Computed values

crystal  space group  method  La 5d projected DOS at the Fermi level (states/eV per La atom)  La 4f projected DOS at the Fermi level (states/eV per La atom)  Sn 5s projected DOS at the Fermi level (states/eV per Sn atom)  Sn 5p projected DOS at the Fermi level (states/eV per Sn atom)
Sn$_{5}$La$_{2}$  Cmmm  r2SCAN meta-GGA  0.33  0.11  0.039  0.28